Calculated properties

- Pt$_7$PdW$_2$Mo$_2$ [#25]: DFT (r2SCAN) average volume per atom 15.1 Å^3/atom
- AgAl3As2Se2 [P-4m2]: HSE12 calculated width of the largest electronic gap close to E$_F$ 2.398 eV, calculated E$_{gap}$ (HOMO-LUMO) 2.398 eV